Formula  Space group  System  Functional  Remark  Specific surface energy [J m-2]  lab value
cotunnite-type CaH₂  No. 62  (010) slab, 8.9 Å thick film  DFT-PBEsol  doubtful: it includes the strain energy of another functional's geometry  0.75  -
In2Ga2AlP5  R3m  (11-20) surface, 4.0 Å film  SevenNet-l3i5 (machine-learned potential)  -  0.53  -
rock salt MgS  -  (001) slab, 13.1 Å thick film  DFT (LDA)  doubtful: it includes the strain energy of another functional's geometry  0.60  -
Pb₂TeS  No. 166  (112̄0) slab, 4.4 Å thick film  DFT-PBEsol  -  0.25  -
bcc Fe  -  (001) slab, 4.2 Å thick film  DFT-PBE  doubtful: it includes the strain energy of another functional's geometry  2.63  Fe (bcc, Im-3m): mean surface energy = 2.1 J/m²
L11 CuNi  R-3m  (11-20) surface, 7.4 Å film  DFT-PBEsol  -  2.40  -
HfZrO₄  No. 59  (100) slab, 5.3 Å thick film  DFT (LDA)  -  2.05  -
MnFeNi  No. 156  (112̄0) slab, 6.1 Å thick film  DFT-PBE  doubtful: it includes the strain energy of another functional's geometry  2.82  -
NaKCl₂  No. 166  (112̄0) slab, 4.3 Å thick film  DFT-PBE  -  0.20  -
rutile VO2  P42/mnm  (100) surface, 4.5 Å film  DFT-PBE  doubtful: it includes the strain energy of another functional's geometry  0.73  -
WMo3  R-3m  (0001) surface, 4.6 Å film  DFT-PBE  -  3.10  -
Ta₃CN₂  No. 8  (010) slab, 8.9 Å thick film  DFT-PBEsol  -  3.23  -